When a 2D sheet of Al₂ClN (under an in-plane biaxial strain of +0.75%) is calculated with GGA-PBE, the strain energy is 0.571 meV/atom and the mean in-plane 2D stress (positive = tensile) is 0.417 N/m.